Computed values

Task: estimate the ωB97X-D3(BJ) result for the gas-phase reaction Al(CH3CH(CH3)O)(CH3)2 + Si(OOH)(OSiH3)3 → Al(OOSi(OSiH3)3)(CH3CH(CH3)O)(CH3) + CH4 (second reactant: a molecular model of a hydroperoxide; surface modeled: silica).
Answer: H-C bond length in the second product (bond formed by the reaction) 1.10 Å and MBO of the newly formed H–C bond in product 2 1.00